We ran PBE0-D3(BJ) on gaseous CaCl2 and found that its central-atom-to-ligand Ca-Cl distance is 2.451 Å, its intrinsic atomic orbital charge on the central Ca is 1.82 e and its QTAIM atomic charge q(Ca) at the central atom is 1.63 e.